DFT results

Calculations on BC2FMg4N6 (P2_1/m) with r2SCAN+rVV10 yield a modulus of rigidity of 24 GPa and a modulus of elasticity of 68 GPa.
With r2SCAN, we obtain for AgS2Sb (R-3m) a crystal density of 5.73 g/cm^3 and an energy relative to the most stable decomposition products of 70 meV atom⁻¹. In the lab, AgS2Sb (miargyrite, C2/c) shows a density of 5.19 g/cm³.
With AMSET (on r2SCAN's bands), we obtain for GeSe2Sn (Pmc2_1) an electron mobility (μe) of the cell's absorber of 100.3 cm²/(V s) and a hole mobility in the cell of 48.1 cm²/(V s).
With G₀W₀@r2SCAN, before the exciton, we obtain for KBe5Al4B11O28 (P2) a theoretical G0W0 band gap without excitonic effects of 10.25 eV.
With r2SCAN+rVV10, we obtain for AgAu2BiO (P1) a mean atomic volume of 19.1 Å3/atom.
With r2SCAN+rVV10, we obtain for LaMg3InAs4 (R3m) a theoretical band gap of 0.57 eV.
With HSE06, we obtain for NiO5RhSc (P2_1/c) an E_form of -1.73 eV/atom.
Calculations on Ga3Si4Sr2 (C2/m) with r2SCAN yield a crystal density of 4.05 g/cm^3, an energy relative to the most stable decomposition products of 72 meV atom⁻¹, a cohesive energy (E_coh) of 3.75 eV/atom and a density of states at the Fermi energy of 0.16 per eV per atom.
Calculations on AlHoTi2 (P6_3/mmc) with r2SCAN (remark: 4f moments left out; the magnetic order is undecided) yield a net spin moment of 0.19 μ_B/atom.
Calculations on InS5TbZr (P2_1/c) with r2SCAN+rVV10 (remark: 4f levels left out) yield a theoretical min. direct gap of 1.56 eV.
Calculations on LiCoBr2Cl (P-1) with r2SCAN+U yield an E_form of -1.20 eV/atom.
Calculations on Cu3Ga4LiS8 (P-4) with r2SCAN yield a mean atomic volume of 18.9 Å3/atom.
With r2SCAN, we obtain for CoIr2Ni (I-4m2) a mean atomic volume of 12.5 Å3/atom.
With G0W0 with spin-orbit coupling, we obtain for InSe (C2/m) a theoretical band gap of 2.32 eV. When InSe (γ) is measured, the band gap is 1.25 eV (direct, bulk).
With r2SCAN, we obtain for ScTa2CoOs4B2 (P4/mbm) (remark: the magnetic order is undecided) a net spin moment of 0.00 μ_B/atom.
Calculations on Co3SiY (R-3m) with r2SCAN yield a net spin moment of 0.15 μ_B/atom.
With r2SCAN+U, we obtain for MnO6Y3 (P1) an E_form of -3.38 eV/atom.
With r2SCAN+rVV10, we obtain for FeSc2TaS6 (I41/amd) an E_form of -1.50 eV/atom.
Calculations on PtSe3W (P3) with r2SCAN+rVV10 yield a mean atomic volume of 21.1 Å3/atom.
Calculations on CsCl-type CoGa with r2SCAN yield a net spin moment of 0.00 μ_B/atom.
With r2SCAN, we obtain for Al2BaLi4P4 (Immm) a net spin moment of 0.00 μ_B/atom.
Calculations on CuGa2Si2 (R-3m) with r2SCAN yield an E_form of -0.01 eV/atom.
Calculations on Fe3Co3N2 (P321) with r2SCAN yield a modulus of rigidity of 85 GPa and a modulus of elasticity of 222 GPa.
Calculations on B2Li2Se5 (C2/c) with r2SCAN yield a modulus of rigidity of 32 GPa and a modulus of elasticity of 78 GPa.